compound & space group & system & theory & remark & electron effective mass [m_e] \\
\hline
Zr2TiGeO8 & Cm & -1.2% biaxial strain in the (010) plane & LDA & doubtful & 7.98 \\
KCoO2 & Cmme & (110) biaxial strain, ε = +1% & PBEsol & doubtful & 2.90 \\